DFT-r2SCAN run on Nb3InC (Cmcm) finished: energy of formation = -0.36 eV/atom
DFT-r2SCAN run on Y2NiGa7 (P4mm) finished: energy of formation = -0.54 eV/atom
DFT-r2SCAN run on MgTi2C (P63/mmc, no. 194) finished: energy of formation = -0.54 eV/atom
DFT-r2SCAN run on Pd7Cu4Ag (C2/m) finished: energy of formation = -0.06 eV/atom
DFT-r2SCAN run on LaNi5P2 (Immm, no. 71) finished: energy of formation = -0.70 eV/atom
DFT-r2SCAN run on YAu2Cd (Fm-3m) finished: energy of formation = -0.72 eV/atom
r2SCAN+rVV10 run on C9H18B10 (P-1, no. 2) finished: energy of formation = -0.07 eV/atom
r2SCAN+rVV10 run on Tl2MnNp2Se6 (C2/m, no. 12) finished: energy of formation = -1.15 eV/atom
DFT-r2SCAN run on GdOsB4 (Pbam, no. 55) finished: energy of formation = -0.59 eV/atom
r2SCAN+U+rVV10 run on TlMoH2Cl8 (P-1) finished: energy of formation = -0.85 eV/atom
r2SCAN+rVV10 run on Rb2CeThS4 (P2/m, no. 10) finished: energy of formation = -2.02 eV/atom
DFT-r2SCAN run on Sc3Ir2In (P4/mmm, no. 123) finished: energy of formation = -0.94 eV/atom